Calculated properties

At the LAK on r2SCAN geometries level, a Ga atom (with a share of the trapped electrons; neighbours O at 1.85, 1.92 and 1.97 Å; nearest metal Ga at 2.37 Å; 1.68 Å from the defect) at an O vacancy (charge 0; the missing O was bonded to 3 Ga; nearest metals Ga at 1.6 Å, Ga at 1.7 Å, Zn at 3.4 Å, Zn at 3.4 Å and Ga at 3.5 Å) in amorphous gallium-zinc oxide (2:1 Ga:Zn) (remark: such values missed their lab check; a learned potential made the glass; includes a lasting rearrangement of the glass) shows a quadrupole coupling C_Q of ⁷¹Ga of -27.6 MHz and a field-gradient asymmetry η of 0.05.
According to HSE06 on r2SCAN geometries, a Ga atom (bonded to 4 O; 3.08 Å from the defect) at an O vacancy holding two H (charge +2; as one H on metal and a hydroxyl; the missing O was bonded to 3 Ga; nearest metals Ga at 1.9 Å, Ga at 2.0 Å, Ga at 2.1 Å, Zn at 3.0 Å and Ga at 3.1 Å) in amorphous Ga-Zn oxide (Ga:Zn = 5:1) (remark: such values missed their lab check; a learned potential made the glass) has a quadrupole coupling C_Q of ⁷¹Ga of 17.8 MHz.
At the DFT (r2SCAN) level, a Ga atom (bonded to 4 O; 2.22 Å from the defect) at interstitial H (charge -1; as a hydroxyl; nearest metals Ga at 2.2 Å, Ga at 2.4 Å, In at 2.7 Å, In at 3.0 Å and Ga at 3.2 Å) in amorphous indium-gallium oxide (1:5 In:Ga) (remark: such values missed their lab check; a learned potential made the glass; metals trap two of the electrons, and in HSE06 such forms are almost never as stable as charge +1; includes a lasting rearrangement of the glass) shows a quadrupole coupling C_Q of ⁷¹Ga of -12.5 MHz and a field-gradient asymmetry η of 0.78.
At the r2SCAN with semicore states level, a Ga atom (bonded to 5 O at 1.89 to 2.16 Å) (the lower in coupling of 2 such) in amorphous Ga₂O₃ (a-Ga₂O₃) (non-defective cell, melt-quench realization 6) (remark: such values missed their lab check; a learned potential made the glass) shows a quadrupole coupling C_Q of ⁷¹Ga of -19.3 MHz.